At the r2SCAN meta-GGA level, the Au2InSn(100) surface (space group No. 31) (8.1 Å thin film) (remark: doubtful: it includes the strain energy of another functional's geometry) shows a surface energy of 0.57 J m⁻². At the WC level, the zincblende BP(110) surface (4.8 Å thin film) (remark: doubtful: it includes the strain energy of another functional's geometry) shows a surface energy of 2.23 J m⁻². At the DFT (PBE) level, the Ti2Mo2CN(100) surface (space group No. 119) (8.5 Å thin film) shows a surface energy of 1.90 J m⁻². At the PET-OMat-S (machine-learned potential) level, the CuFeOSe(11-20) surface (space group No. 156) (3.5 Å thin film) (remark: not the ground state) shows a surface energy of 0.38 J m⁻².